According to r²SCAN+U, at 300 K with vibrations, Pt2TiO6 [P21212] has a volume at 300 K with vibrations by r2SCAN+U of 10.79 Å³ per atom.